Relaxed structures from a DFT study of interstitial Be at the threading edge (a-type) dislocation in GaN (P63mc)

They can include metastable forms and reference structures, such as a clean host or a free molecule. Learned potentials proposed many of the starting structures, and made any amorphous part.

The defect in the dipole's cell (BeGa340N340, charge +1, net moment 1 μB), relaxed in r2SCAN:
681
Lattice="27.1075 0 -0.0001 1.6682 27.6389 -0.0003 0 0 10.3674" pbc="T T T"
Ga 19.526 0.175 0.006
Ga 22.93 0.3 0.008
Ga 26.32 0.453 0.004
Ga 2.6 0.61 0
Ga 21.187 2.918 -0.001
Ga 24.537 3.028 -0.001
Ga 22.664 11.2 0.003
Ga 25.704 11.348 0.002
Ga 21.113 13.934 0.007
Ga 24.13 14.081 0.01
Ga 27.118 14.302 0.004
Ga 22.569 16.779 0.019
Ga 25.538 17.047 0.018
Ga 1.436 17.245 0.009
Ga 4.491 17.373 0
Ga 23.865 19.778 0.041
Ga 26.896 19.962 0.02
Ga 2.886 20.098 0.007
Ga 24.985 22.624 0.013
Ga 28.237 22.77 0.009
Ga 4.38 22.877 0
Ga 19.488 25.038 0.012
Ga 23.021 25.214 0.015
Ga 26.411 25.37 0.012
Ga 2.658 25.516 0.004
Ga 20.966 19.355 0.143
Ga 21.795 22.509 0.131
N 18.017 8.406 1.944
N 21.148 8.396 1.947
N 14.915 8.508 1.941
N 24.28 8.475 1.948
N 27.381 8.631 1.943
N 11.884 8.704 1.935
N 3.284 8.85 1.927
N 9.045 9.098 1.895
N 6.101 9.219 1.879
N 19.598 11.178 1.938
N 22.658 11.221 1.944
N 16.55 11.256 1.933
N 13.55 11.448 1.929
N 25.694 11.372 1.944
N 1.584 11.583 1.937
N 10.62 11.744 1.918
N 4.526 11.851 1.917
N 7.593 11.918 1.913
N 18.089 13.992 1.925
N 21.109 13.97 1.939
N 24.113 14.114 1.947
N 15.104 14.189 1.922
N 27.101 14.328 1.945
N 12.142 14.447 1.923
N 2.98 14.545 1.935
N 9.118 14.62 1.924
N 6.038 14.65 1.927
N 19.588 16.715 1.915
N 22.549 16.84 1.948
N 16.634 16.907 1.904
N 13.672 17.175 1.918
N 1.421 17.266 1.948
N 10.648 17.346 1.926
N 4.482 17.386 1.939
N 7.572 17.414 1.933
N 18.154 19.65 1.898
N 15.256 19.898 1.899
N 2.884 20.104 1.95
N 12.233 20.072 1.922
N 6.012 20.169 1.942
N 9.14 20.159 1.934
N 17.292 22.427 1.925
N 14.042 22.732 1.92
N 7.61 22.905 1.947
N 10.832 22.86 1.939
N 19.528 0.134 1.975
N 16.177 0.183 1.966
N 22.923 0.257 1.97
N 12.764 0.397 1.961
N 26.316 0.416 1.964
N 2.597 0.577 1.963
N 9.349 0.627 1.963
N 5.981 0.696 1.965
N 17.873 2.883 1.961
N 21.184 2.89 1.963
N 14.546 2.976 1.961
N 24.534 2.997 1.961
N 0.804 3.145 1.96
N 11.144 3.185 1.963
N 4.219 3.321 1.964
N 7.681 3.437 1.975
N 19.542 5.616 1.955
N 16.287 5.659 1.955
N 22.801 5.654 1.956
N 12.995 5.789 1.958
N 26.091 5.768 1.956
N 2.316 5.933 1.957
N 9.598 6.055 1.969
N 5.741 6.207 1.965
N 25.52 17.073 1.958
N 20.959 19.605 2.026
N 23.866 19.799 1.971
N 26.896 19.977 1.96
N 24.995 22.611 1.965
N 28.243 22.757 1.961
N 4.379 22.866 1.954
N 19.514 24.983 1.985
N 16.031 25.246 1.956
N 23 25.151 1.98
N 26.406 25.335 1.972
N 2.654 25.488 1.963
N 12.624 25.491 1.951
N 5.985 25.599 1.958
N 9.295 25.605 1.954
N 21.669 22.393 2.065
Ga 16.62 18.722 2.546
Ga 15.547 21.718 2.546
Ga 16.193 2.048 2.589
Ga 19.525 2.001 2.593
Ga 22.884 2.103 2.594
Ga 12.805 2.245 2.589
Ga 26.259 2.25 2.594
Ga 2.548 2.417 2.593
Ga 9.374 2.483 2.593
Ga 5.966 2.555 2.594
Ga 17.903 4.732 2.589
Ga 21.178 4.738 2.59
Ga 14.612 4.824 2.587
Ga 24.475 4.835 2.591
Ga 0.695 4.977 2.589
Ga 11.246 5.024 2.593
Ga 4.099 5.16 2.591
Ga 7.726 5.294 2.633
Ga 16.429 7.5 2.589
Ga 19.576 7.459 2.591
Ga 22.737 7.495 2.592
Ga 13.32 7.62 2.589
Ga 25.888 7.602 2.592
Ga 1.878 7.749 2.59
Ga 10.288 7.829 2.592
Ga 4.866 7.953 2.585
Ga 18.049 10.24 2.589
Ga 21.138 10.229 2.593
Ga 14.989 10.346 2.585
Ga 24.222 10.31 2.595
Ga 11.984 10.547 2.582
Ga 27.266 10.468 2.592
Ga 3.152 10.68 2.584
Ga 9.062 10.903 2.584
Ga 6.072 10.992 2.581
Ga 19.591 12.997 2.59
Ga 22.651 13.043 2.598
Ga 16.54 13.082 2.58
Ga 25.674 13.204 2.597
Ga 13.545 13.286 2.576
Ga 1.558 13.418 2.591
Ga 10.584 13.561 2.58
Ga 4.536 13.654 2.587
Ga 7.572 13.714 2.583
Ga 18.053 15.797 2.577
Ga 21.099 15.771 2.604
Ga 24.109 15.934 2.606
Ga 15.075 16.019 2.568
Ga 27.091 16.162 2.6
Ga 12.112 16.275 2.575
Ga 2.987 16.365 2.593
Ga 9.094 16.436 2.582
Ga 6.036 16.465 2.587
Ga 19.504 18.487 2.582
Ga 22.512 18.632 2.634
Ga 25.456 18.902 2.616
Ga 13.693 19.009 2.565
Ga 1.38 19.094 2.601
Ga 4.468 19.211 2.591
Ga 7.575 19.24 2.584
Ga 10.663 19.173 2.577
Be 18.061 21.14 2.571
Ga 23.503 21.591 2.624
Ga 26.684 21.796 2.604
Ga 2.793 21.931 2.593
Ga 12.397 21.897 2.567
Ga 6.005 21.999 2.586
Ga 9.207 21.989 2.578
Ga 17.674 24.239 2.572
Ga 21.322 24.259 2.625
Ga 24.773 24.431 2.612
Ga 14.257 24.553 2.569
Ga 28.132 24.584 2.598
Ga 4.346 24.7 2.59
Ga 7.638 24.74 2.584
Ga 10.927 24.693 2.578
Ga 19.505 26.891 2.593
Ga 22.928 27.007 2.598
Ga 16.092 27.094 2.583
Ga 26.332 27.168 2.599
Ga 2.609 27.322 2.594
Ga 12.676 27.332 2.583
Ga 5.979 27.443 2.589
Ga 9.317 27.451 2.586
Ga 7.537 8.404 2.712
Ga 20.547 21.191 3.146
N 18.7 21.276 4.102
N 17.907 4.744 4.548
N 14.617 4.84 4.548
N 21.179 4.753 4.548
N 24.47 4.853 4.547
N 0.684 4.997 4.547
N 16.436 7.497 4.535
N 19.578 7.459 4.538
N 22.735 7.496 4.539
N 13.334 7.61 4.529
N 25.876 7.598 4.535
N 1.852 7.736 4.527
N 10.311 7.806 4.522
N 4.822 7.925 4.511
N 7.522 8.116 4.514
N 18.047 10.23 4.53
N 21.14 10.221 4.535
N 14.982 10.33 4.525
N 24.226 10.297 4.536
N 27.27 10.45 4.532
N 11.972 10.526 4.522
N 3.155 10.663 4.522
N 9.042 10.854 4.505
N 6.08 10.956 4.495
N 19.59 12.986 4.527
N 22.663 13.025 4.535
N 16.53 13.067 4.518
N 25.689 13.182 4.536
N 13.529 13.266 4.518
N 1.571 13.398 4.532
N 10.566 13.535 4.514
N 4.547 13.633 4.517
N 7.567 13.693 4.511
N 21.121 15.746 4.533
N 18.058 15.785 4.507
N 24.134 15.906 4.541
N 15.073 16.005 4.508
N 27.104 16.143 4.542
N 2.998 16.349 4.532
N 12.104 16.256 4.514
N 9.09 16.421 4.519
N 6.039 16.451 4.524
N 19.622 18.447 4.489
N 22.563 18.592 4.542
N 16.677 18.716 4.482
N 13.721 18.996 4.509
N 1.384 19.082 4.546
N 4.471 19.204 4.537
N 7.579 19.233 4.529
N 10.674 19.164 4.522
N 15.656 21.71 4.515
N 12.434 21.897 4.527
N 6.008 22.004 4.542
N 9.22 21.992 4.535
N 17.706 24.33 4.542
N 14.273 24.566 4.537
N 10.935 24.706 4.541
N 7.642 24.754 4.546
N 19.53 2.02 4.557
N 16.193 2.068 4.555
N 22.884 2.126 4.555
N 12.803 2.276 4.554
N 26.255 2.279 4.553
N 2.546 2.446 4.556
N 9.372 2.505 4.562
N 5.967 2.576 4.563
N 11.247 5.05 4.556
N 4.091 5.185 4.554
N 7.709 5.307 4.587
N 25.462 18.886 4.556
N 23.489 21.586 4.57
N 26.673 21.798 4.564
N 2.789 21.936 4.551
N 21.321 24.215 4.583
N 24.761 24.442 4.577
N 28.125 24.603 4.56
N 4.346 24.717 4.552
N 19.52 26.911 4.568
N 22.925 27.024 4.564
N 16.091 27.131 4.552
N 26.328 27.196 4.56
N 2.607 27.35 4.556
N 12.677 27.356 4.55
N 5.98 27.465 4.555
N 9.318 27.471 4.552
Ga 18.253 19.61 5.078
Ga 17.431 22.484 5.064
Ga 16.17 0.218 5.181
Ga 19.531 0.174 5.188
Ga 22.93 0.297 5.192
Ga 12.756 0.434 5.177
Ga 26.322 0.454 5.188
Ga 2.601 0.61 5.184
Ga 9.347 0.65 5.177
Ga 5.981 0.718 5.18
Ga 17.873 2.907 5.18
Ga 21.188 2.918 5.183
Ga 14.541 3.005 5.177
Ga 24.537 3.028 5.182
Ga 0.804 3.178 5.181
Ga 11.139 3.218 5.177
Ga 4.22 3.359 5.177
Ga 7.679 3.449 5.178
Ga 19.544 5.627 5.179
Ga 16.291 5.669 5.176
Ga 22.802 5.667 5.179
Ga 12.999 5.8 5.171
Ga 26.088 5.78 5.175
Ga 2.311 5.946 5.167
Ga 9.593 6.073 5.166
Ga 5.753 6.251 5.16
Ga 18.017 8.399 5.179
Ga 21.148 8.39 5.181
Ga 14.917 8.495 5.177
Ga 24.28 8.465 5.182
Ga 27.376 8.614 5.18
Ga 11.887 8.683 5.177
Ga 3.272 8.828 5.174
Ga 9.004 9.041 5.162
Ga 6.117 9.167 5.152
Ga 16.54 11.238 5.176
Ga 19.595 11.161 5.182
Ga 22.665 11.199 5.187
Ga 25.705 11.346 5.185
Ga 13.537 11.426 5.172
Ga 1.593 11.558 5.179
Ga 10.595 11.713 5.169
Ga 4.541 11.823 5.172
Ga 7.586 11.892 5.169
Ga 21.116 13.934 5.19
Ga 18.077 13.969 5.176
Ga 24.134 14.076 5.194
Ga 15.086 14.17 5.167
Ga 27.121 14.3 5.188
Ga 12.121 14.424 5.168
Ga 2.999 14.522 5.182
Ga 6.043 14.633 5.176
Ga 9.106 14.601 5.172
Ga 19.593 16.665 5.193
Ga 22.585 16.772 5.219
Ga 16.631 16.897 5.159
Ga 25.545 17.042 5.202
Ga 1.44 17.245 5.192
Ga 13.664 17.155 5.162
Ga 10.643 17.33 5.17
Ga 4.493 17.373 5.183
Ga 7.574 17.403 5.176
Ga 23.898 19.771 5.237
Ga 15.307 19.88 5.15
Ga 26.912 19.963 5.206
Ga 2.894 20.099 5.191
Ga 12.254 20.059 5.165
Ga 6.02 20.166 5.181
Ga 9.149 20.154 5.174
Ga 25.022 22.625 5.231
Ga 14.099 22.729 5.157
Ga 28.252 22.772 5.197
Ga 4.386 22.878 5.185
Ga 7.62 22.913 5.177
Ga 10.852 22.865 5.169
Ga 19.51 25.041 5.2
Ga 23.017 25.202 5.222
Ga 16.027 25.288 5.172
Ga 26.415 25.372 5.199
Ga 2.661 25.517 5.189
Ga 12.628 25.51 5.171
Ga 5.99 25.62 5.181
Ga 9.298 25.622 5.176
Ga 21.044 19.361 5.332
Ga 21.851 22.446 5.295
N 18.223 19.601 7.015
N 17.402 22.481 7.049
N 12.765 0.398 7.144
N 26.317 0.416 7.149
N 2.598 0.576 7.147
N 9.35 0.625 7.146
N 5.982 0.695 7.149
N 17.873 2.886 7.145
N 21.185 2.894 7.147
N 14.546 2.977 7.144
N 24.537 3.001 7.145
N 0.804 3.145 7.144
N 11.144 3.185 7.147
N 4.22 3.321 7.147
N 19.542 5.617 7.139
N 16.287 5.66 7.138
N 22.802 5.655 7.14
N 12.995 5.789 7.142
N 26.093 5.768 7.14
N 2.317 5.933 7.141
N 5.741 6.207 7.149
N 18.016 8.406 7.128
N 21.148 8.396 7.131
N 14.915 8.508 7.124
N 24.281 8.473 7.131
N 27.382 8.63 7.127
N 11.884 8.705 7.118
N 3.284 8.85 7.111
N 9.045 9.099 7.078
N 6.102 9.219 7.062
N 19.598 11.176 7.122
N 22.66 11.217 7.128
N 16.549 11.255 7.116
N 13.551 11.45 7.114
N 25.696 11.368 7.128
N 1.585 11.582 7.12
N 10.621 11.745 7.102
N 4.527 11.851 7.1
N 7.593 11.918 7.096
N 18.089 13.988 7.108
N 21.114 13.96 7.122
N 24.12 14.106 7.132
N 15.106 14.193 7.106
N 27.104 14.327 7.13
N 2.982 14.545 7.118
N 12.144 14.45 7.106
N 9.119 14.621 7.107
N 6.04 14.65 7.111
N 19.593 16.695 7.111
N 22.572 16.823 7.146
N 16.644 16.914 7.092
N 25.529 17.072 7.142
N 13.68 17.18 7.101
N 1.427 17.265 7.132
N 10.653 17.348 7.11
N 4.486 17.386 7.123
N 7.575 17.415 7.116
N 21.005 19.552 7.148
N 15.296 19.901 7.087
N 26.905 19.976 7.144
N 2.888 20.104 7.134
N 12.251 20.071 7.106
N 6.017 20.169 7.126
N 9.148 20.159 7.118
N 21.776 22.451 7.137
N 14.089 22.724 7.111
N 28.242 22.755 7.149
N 4.381 22.865 7.139
N 7.616 22.904 7.131
N 10.848 22.856 7.123
N 16.037 25.252 7.139
N 2.655 25.488 7.147
N 12.631 25.486 7.134
N 5.986 25.599 7.142
N 9.298 25.603 7.138
N 19.532 0.146 7.156
N 16.182 0.184 7.151
N 22.928 0.268 7.154
N 7.681 3.436 7.159
N 9.598 6.055 7.153
N 23.884 19.807 7.167
N 24.986 22.594 7.18
N 19.527 24.996 7.174
N 23.011 25.183 7.18
N 26.407 25.335 7.156
Ga 16.667 18.733 7.726
Ga 13.717 19.014 7.749
Ga 15.621 21.712 7.724
Ga 16.194 2.049 7.772
Ga 19.526 2.007 7.776
Ga 22.887 2.108 7.777
Ga 12.805 2.246 7.772
Ga 26.259 2.25 7.778
Ga 2.549 2.416 7.777
Ga 9.375 2.482 7.777
Ga 5.966 2.555 7.777
Ga 17.903 4.734 7.773
Ga 21.178 4.741 7.774
Ga 14.612 4.824 7.771
Ga 24.476 4.837 7.774
Ga 0.695 4.977 7.773
Ga 11.246 5.024 7.777
Ga 4.099 5.16 7.774
Ga 7.726 5.293 7.817
Ga 16.428 7.501 7.773
Ga 19.576 7.459 7.774
Ga 22.738 7.496 7.776
Ga 13.32 7.62 7.772
Ga 25.889 7.602 7.776
Ga 1.879 7.748 7.774
Ga 10.288 7.83 7.776
Ga 4.866 7.953 7.769
Ga 18.049 10.24 7.772
Ga 21.139 10.228 7.777
Ga 14.989 10.346 7.768
Ga 24.223 10.308 7.779
Ga 11.985 10.548 7.766
Ga 27.268 10.467 7.776
Ga 3.154 10.68 7.768
Ga 9.063 10.903 7.767
Ga 6.073 10.992 7.764
Ga 19.591 12.996 7.773
Ga 22.655 13.039 7.782
Ga 16.54 13.081 7.764
Ga 25.678 13.2 7.781
Ga 13.547 13.289 7.76
Ga 1.56 13.417 7.774
Ga 10.586 13.562 7.764
Ga 4.538 13.653 7.771
Ga 7.573 13.715 7.767
Ga 18.057 15.795 7.761
Ga 21.112 15.763 7.781
Ga 24.122 15.928 7.79
Ga 15.082 16.025 7.752
Ga 27.096 16.162 7.783
Ga 12.118 16.279 7.758
Ga 2.991 16.364 7.777
Ga 9.098 16.437 7.765
Ga 6.039 16.465 7.771
Ga 19.61 18.492 7.754
Ga 22.498 18.653 7.799
Ga 25.455 18.907 7.797
Ga 1.383 19.093 7.784
Ga 4.471 19.211 7.775
Ga 7.58 19.24 7.767
Ga 10.674 19.176 7.76
Ga 23.373 21.6 7.779
Ga 26.668 21.794 7.785
Ga 2.791 21.931 7.777
Ga 12.421 21.896 7.75
Ga 6.008 21.999 7.77
Ga 9.216 21.989 7.762
Ga 21.337 24.178 7.777
Ga 17.696 24.296 7.758
Ga 24.763 24.423 7.782
Ga 14.265 24.551 7.756
Ga 28.129 24.583 7.78
Ga 4.347 24.699 7.774
Ga 7.64 24.74 7.768
Ga 10.932 24.691 7.762
Ga 19.522 26.896 7.776
Ga 22.931 27.018 7.781
Ga 16.093 27.101 7.767
Ga 26.33 27.168 7.781
Ga 2.609 27.322 7.778
Ga 12.678 27.33 7.767
Ga 5.979 27.442 7.773
Ga 9.318 27.449 7.77
Ga 7.538 8.404 7.896
Ga 18.611 21.245 7.859
N 19.528 2.021 9.742
N 16.193 2.069 9.739
N 22.884 2.128 9.739
N 12.802 2.276 9.738
N 26.255 2.278 9.737
N 2.545 2.445 9.74
N 9.371 2.506 9.745
N 5.967 2.576 9.747
N 17.906 4.745 9.732
N 14.616 4.84 9.732
N 21.179 4.753 9.732
N 24.47 4.854 9.731
N 0.684 4.997 9.731
N 11.247 5.05 9.739
N 4.09 5.185 9.738
N 16.435 7.497 9.718
N 19.578 7.459 9.722
N 22.735 7.497 9.723
N 13.334 7.61 9.713
N 25.876 7.599 9.719
N 1.851 7.736 9.71
N 10.311 7.806 9.706
N 4.821 7.925 9.695
N 7.522 8.116 9.698
N 18.046 10.23 9.714
N 21.14 10.222 9.719
N 14.981 10.329 9.709
N 24.225 10.298 9.72
N 11.972 10.526 9.706
N 27.268 10.451 9.716
N 3.155 10.663 9.706
N 9.041 10.854 9.688
N 6.08 10.957 9.679
N 19.588 12.985 9.711
N 22.661 13.027 9.72
N 16.526 13.064 9.702
N 25.686 13.186 9.721
N 13.527 13.266 9.701
N 1.569 13.4 9.716
N 10.565 13.535 9.697
N 4.546 13.633 9.701
N 7.566 13.693 9.695
N 21.113 15.746 9.713
N 18.044 15.778 9.691
N 24.124 15.916 9.728
N 15.067 16.004 9.69
N 27.097 16.147 9.726
N 2.994 16.35 9.716
N 12.101 16.256 9.698
N 9.087 16.421 9.702
N 6.037 16.452 9.708
N 19.573 18.452 9.693
N 22.501 18.626 9.749
N 16.67 18.722 9.659
N 25.434 18.894 9.742
N 13.713 18.995 9.69
N 1.372 19.084 9.731
N 4.466 19.205 9.721
N 7.576 19.233 9.713
N 10.67 19.163 9.704
N 18.829 21.328 9.709
N 15.651 21.715 9.685
N 26.643 21.794 9.749
N 2.778 21.936 9.735
N 12.427 21.897 9.708
N 6.004 22.003 9.726
N 9.217 21.992 9.718
N 17.692 24.318 9.735
N 14.269 24.569 9.721
N 28.119 24.601 9.744
N 4.343 24.716 9.736
N 10.933 24.707 9.725
N 7.64 24.754 9.73
N 16.089 27.132 9.735
N 26.325 27.194 9.744
N 2.606 27.349 9.74
N 12.676 27.356 9.733
N 5.979 27.465 9.738
N 9.317 27.471 9.736
N 7.708 5.307 9.77
N 23.358 21.596 9.784
N 21.308 24.208 9.779
N 24.753 24.443 9.755
N 19.517 26.91 9.752
N 22.922 27.033 9.751
Ga 5.753 6.251 10.344
Ga 9.004 9.041 10.346
Ga 6.117 9.167 10.335
Ga 16.623 16.9 10.336
Ga 13.66 17.155 10.345
Ga 15.295 19.886 10.325
Ga 12.249 20.06 10.348
Ga 14.093 22.728 10.329
Ga 16.167 0.218 10.363
Ga 12.755 0.434 10.361
Ga 5.98 0.718 10.363
Ga 9.346 0.65 10.361
Ga 17.872 2.907 10.364
Ga 14.541 3.005 10.361
Ga 0.804 3.177 10.364
Ga 11.139 3.218 10.361
Ga 4.22 3.358 10.361
Ga 7.678 3.449 10.362
Ga 19.544 5.627 10.362
Ga 16.291 5.669 10.359
Ga 22.802 5.667 10.363
Ga 12.998 5.8 10.354
Ga 26.088 5.781 10.359
Ga 2.311 5.946 10.351
Ga 9.592 6.073 10.35
Ga 18.017 8.398 10.363
Ga 21.148 8.39 10.365
Ga 14.916 8.494 10.361
Ga 24.28 8.466 10.366
Ga 27.375 8.615 10.364
Ga 11.886 8.683 10.36
Ga 3.271 8.828 10.357
Ga 16.538 11.237 10.36
Ga 19.594 11.161 10.366
Ga 13.536 11.426 10.355
Ga 1.592 11.56 10.363
Ga 10.595 11.713 10.352
Ga 4.541 11.824 10.356
Ga 7.586 11.892 10.353
Ga 18.072 13.965 10.36
Ga 15.084 14.169 10.35
Ga 12.12 14.423 10.352
Ga 2.997 14.522 10.366
Ga 6.042 14.634 10.359
Ga 9.106 14.601 10.355
Ga 19.577 16.656 10.361
Ga 10.64 17.33 10.354
Ga 7.572 17.403 10.36
Ga 18.21 19.617 10.357
Ga 6.016 20.166 10.365
Ga 9.146 20.154 10.357
Ga 17.399 22.476 10.359
Ga 7.616 22.913 10.36
Ga 10.848 22.865 10.351
Ga 16.023 25.288 10.357
Ga 12.626 25.511 10.355
Ga 5.988 25.62 10.365
Ga 9.297 25.623 10.36
